{"formula": "gallium mononitride", "case": "As_N-P_N, charge +2", "xc": "r2SCAN", "remark": "such values missed their lab check", "ΔE_B(N 1s) relative to the perfect crystal (initial state, mean of 2 atoms 2.9 Å from the defect centre) [eV]": 0.55, "ΔE_B(N 1s) relative to the perfect crystal (initial state, mean of 2 atoms 3.1 Å from the defect centre) [eV]": 0.92, "initial-state ΔBE(N 1s) vs. defect-free crystal (single atom at r = 3.5 Å from defect center) [eV]": 0.62, "initial-state ΔBE(N 1s) vs. defect-free crystal (single atom at r = 3.6 Å from defect center) [eV]": 0.60, "initial-state ΔBE(N 1s) vs. defect-free crystal (single atom at r = 3.7 Å from defect center) [eV]": 0.71, "initial-state ΔBE(N 1s) vs. defect-free crystal (single atom at r = 4.7 Å from defect center) [eV]": 0.97}
{"formula": "beta-trisilicon tetranitride", "case": "C_Si-Mg_Si, charge -2", "xc": "r2SCAN", "remark": "such values missed their lab check", "initial-state ΔBE(N 1s) vs. defect-free crystal (single atom at r = 0.9 Å from defect center) [eV]": -0.98, "initial-state ΔBE(N 1s) vs. defect-free crystal (single atom at r = 2.1 Å from defect center) [eV]": 0.32, "initial-state ΔBE(N 1s) vs. defect-free crystal (single atom at r = 2.4 Å from defect center) [eV]": -2.55, "initial-state ΔBE(Si 2p) vs. defect-free crystal (single atom at r = 2.5 Å from defect center) [eV]": -0.73, "initial-state ΔBE(Si 2p) vs. defect-free crystal (single atom at r = 2.6 Å from defect center) [eV]": -1.08, "initial-state ΔBE(N 1s) vs. defect-free crystal (single atom at r = 2.6 Å from defect center) [eV]": -3.06}